At the r2SCAN+rVV10 level, V2ReCo (space group P4/mmm) (partner: MgO(001)) shows a work of adhesion to MgO(001) by r2SCAN+rVV10 of 2.60 J/m² and a wetting ratio with MgO(001) by r2SCAN+rVV10 of 0.40.